DFT results

With r2SCAN+D3(BJ), we obtain for PtPd$_{3}$Te$_{4}$Se$_{4}$ (Cm) a density of 8.444 g/cm³, a mean distance to the nearest neighbour of 2.598 Å, a lattice constant a of 9.974 Å, a lattice constant b of 7.803 Å, a lattice constant c of 8.359 Å and a β of the conventional cell of 125.9 °.
With HISS, we obtain for the (100) surface of Ga5P3As2 (Imm2) (3.9 Å film) an electron affinity of 3.48 eV.